According to HSE12s, HfZrTa4Mo2C6 [Pm] (remark: doubtful: it includes the strain energy of another functional's geometry) has a ΔH_mix relative to HfTa2MoC3 (R3m) and ZrTa2MoC3 (R3m) of 0.206 meV atom⁻¹.